{"compound": "rhombohedral Ba8Mn3O24Os4W", "space_group": "R-3m", "method": "r2SCAN+U", "density [g/cm³]": 7.94, "energy above competing phases [meV/atom]": -4}
{"compound": "Ba2BiGaO6", "space_group": "Fm-3m", "system": "(110) surface", "method": "r2SCAN", "surface energy [J/m2]": 1.04}
{"compound": "orthorhombic AlCo2La", "space_group": "Pmmn", "system": "spin polarisation off", "method": "r2SCAN", "volume [Å³/atom]": 18.6}
{"compound": "triclinic FeLiMn4O12W2", "space_group": "P1", "method": "r2SCAN+U", "density [g/cm³]": 6.29, "energy above competing phases [meV/atom]": 20}
{"compound": "orthorhombic FeHgSn2", "space_group": "Aea2", "method": "r2SCAN", "formation energy [eV/atom]": 0.19}
{"compound": "NaFeSe2", "space_group": "P1", "method": "r2SCAN+rVV10", "formation energy [eV/atom]": -0.71}
{"compound": "triclinic GeMoO6Ti", "space_group": "P-1", "method": "HSE06", "formation energy [eV/atom]": -2.25}
{"compound": "cubic Ru3V", "space_group": "Pm-3m", "system": "(211) slab", "method": "r2SCAN", "surface energy [J/m2]": 2.82}
{"compound": "monoclinic FeTa2Te6", "space_group": "C2/m", "method": "r2SCAN+rVV10", "formation energy [eV/atom]": -0.26}
{"compound": "hexagonal AgAuCF6", "space_group": "P63mc", "method": "r2SCAN+rVV10", "magnetic moment [μB/atom]": 0.00}
{"compound": "Ca8Ti7SiO24", "space_group": "P-1", "method": "B3LYP", "volume [Å³/atom]": 11.1}
{"compound": "tetragonal Co3Ga4Mn", "space_group": "I4/mmm", "system": "double counting: fixed, bands: pbesol, kelvin: 600", "method": "PBEsol+DMFT at 600 K with a fixed double counting", "magnetic ions' share of the states at the poorer edge of the gap by DMFT, taken as 0 if there is no gap or a wide band sets it [%]": 0.00}